Computed values

Task: estimate the HSE06 ΔSCF on r2SCAN+rVV10 geometries result for a surface O atom (bonded to 3 Hf, and to Sn of the adsorbate; 1.6 Å below the adsorbate-free surface's top heavy atom) beside the adsorbed product of the step O-H* + Sn(NMe2)4 → O-Sn(NMe2)3* + HNMe2 on hydroxylated m-HfO₂(1̄11) with 2.3 terminal OH, 2.3 bridging OH and 2.3 H₂O per nm² (surface coverage 0.76 nm⁻²) (remark: its lab check passed, but had no case like this; the product may have lower forms).
Answer: EB(O 1s) (adsorbate-free surface E_vac = 0, calibrated to one experimental line) 534.61 eV and O 1s binding energy shift relative to the substrate peak -0.11 eV

Q: What does HSE06 ΔSCF on r2SCAN+rVV10 geometries give for a surface O atom (bonded to Ga, and to Hf of the adsorbate; 0.8 Å above the adsorbate-free surface's top heavy atom) beside the adsorbed product of the step Hf(NMe2)4 → Hf(NMe2)3* + NMe2* on pristine β-Ga₂O₃(010) (surface coverage 0.73 nm⁻²) (remark: its lab check passed, but had no case like this; the surface is metastable, as it has a lower form; the product may have lower forms)?
A: The EB(O 1s) (adsorbate-free surface E_vac = 0, calibrated to one experimental line) is 536.52 eV and the O 1s binding energy shift relative to the substrate peak is 0.23 eV.

Task: estimate the r2SCAN ΔSCF on r2SCAN+rVV10 geometries result for an O atom (bonded to C and Ti; one of 2 alike) of intact adsorbed Ti(OiPr)4 on bare (001) surface of C54-TiSi₂ (surface coverage 0.64 nm⁻²) (remark: its lab check passed, but had no case like this; the thin slab distorts; the surface is metastable, as it has a lower form).
Answer: O 1s core-level binding energy relative to EF (calibrated against one experimental peak) 530.82 eV

Q: What does RPBE ΔSCF on r2SCAN+rVV10 geometries give for an O atom (bonded to C; one of 3 alike) of intact adsorbed Cr(CO)6 on adsorbate-free Ru(0001) (surface coverage 0.99 nm⁻²) (remark: its lab check passed, but had no case like this; at best metastable, as a reacted form is lower; a charge-transfer final state, so the main line may lie higher)?
A: The O 1s core-level binding energy relative to EF (calibrated against one experimental peak) is 532.71 eV.

Q: What does HSE06 ΔSCF on r2SCAN+rVV10 geometries give for a surface O atom (bonded to 3 Al, and to Al of the adsorbate; 2.6 Å below the adsorbate-free surface's top heavy atom; one of 2 alike) beside the adsorbed product of the step O-H* + AlMe2(OiPr) → O-AlMe(OiPr)* + CH4 on chlorinated α-Al₂O₃(0001) surface with 5.1 nm⁻² terminal Cl and 5.1 nm⁻² bridging OH (surface coverage 0.73 nm⁻²) (remark: its lab check passed, but had no case like this; the product may have lower forms)?
A: The EB(O 1s) (adsorbate-free surface E_vac = 0, calibrated to one experimental line) is 538.71 eV and the O 1s binding energy shift relative to the substrate peak is 0.63 eV.

Task: estimate the PBEsol ΔSCF on r2SCAN+rVV10 geometries result for an O atom (bonded to C; O-C 1.18 Å; one of 2 alike) of intact adsorbed dicobalt hexacarbonyl tert-butylacetylene on p(2×2)-O/Ir(111) (0.25 ML, fcc hollow) (surface coverage 0.98 nm⁻²) (remark: its lab check passed, but had no case like this; at best metastable, as a reacted form is lower).
Answer: O 1s core-level binding energy relative to EF (calibrated against one experimental peak) 531.19 eV

Q: What does PBEsol ΔSCF on r2SCAN+rVV10 geometries give for an O atom (bonded to C, and to Si of the surface) of intact adsorbed HCOOH on pristine β-Si₃N₄(0001) (surface coverage 0.67 nm⁻²) (remark: its lab check passed, but had no case like this; the surface is metastable, as it has a lower form; at best metastable, as a reacted form is lower)?
A: The EB(O 1s) (adsorbate-free surface E_vac = 0, calibrated to one experimental line) is 537.57 eV.

Task: estimate the r2SCAN ΔSCF on r2SCAN+rVV10 geometries result for an O atom (in O4Ru; bonded to Ru, and to 2 Ga of the surface) of reacted RuO4 (split into O3Ru (on Ga and N) and O (on Ga)) on pristine GaN(101̄0) (surface coverage 1.01 nm⁻²) (remark: its lab check passed, but had no case like this; other products may be lower; less sure, as electrons probably drifted into a level that the hole pulls down).
Answer: EB(O 1s) (adsorbate-free surface E_vac = 0, calibrated to one experimental line) 534.56 eV

Q: What does PBEsol ΔSCF on r2SCAN+rVV10 geometries give for an O atom (in CO; bonded to C) of the adsorbed product of the step CoCp(CO)2 → Co(C5H5)(CO)* + CO* on bare Pt(111) (coverage 0.94 per nm²) (remark: its lab check passed, but had no case like this; not fully relaxed in its magnetic state; the product may have lower forms)?
A: The O 1s core-level binding energy relative to EF (calibrated against one experimental peak) is 531.11 eV.

Task: estimate the PBEsol ΔSCF on r2SCAN+rVV10 geometries result for a surface O atom (bonded to H and Si, and to Hf of the adsorbate; level with the adsorbate-free surface's top heavy atom; one of 2 alike) beside intact adsorbed HfCl4 on Si(111) slab with every first-layer Si terminated by a single OH (surface coverage 0.87 nm⁻²) (remark: its lab check passed, but had no case like this; an idealized termination).
Answer: EB(O 1s) (adsorbate-free surface E_vac = 0, calibrated to one experimental line) 537.05 eV

Q: What does r2SCAN ΔSCF on r2SCAN+rVV10 geometries give for an O atom (bonded to C, and to 2 W of the surface) of intact adsorbed CF3COOH on adsorbate-free W(110) (surface coverage 0.88 nm⁻²) (remark: its lab check passed, but had no case like this)?
A: The O 1s core-level binding energy relative to EF (calibrated against one experimental peak) is 531.72 eV.

Task: estimate the HSE06 ΔSCF on r2SCAN+rVV10 geometries result for a surface O atom (bonded to 3 Zr, and to Si of the adsorbate; 1.1 Å below the adsorbate-free surface's top heavy atom) beside intact adsorbed SiH4 on monoclinic ZrO₂(1̄11) hydroxylated to 4.5 bridged OH groups/nm² (surface coverage 0.75 nm⁻²) (remark: its lab check passed, but had no case like this; a bond of the surface opens).
Answer: EB(O 1s) (adsorbate-free surface E_vac = 0, calibrated to one experimental line) 534.95 eV and O 1s binding energy shift relative to the substrate peak 0.32 eV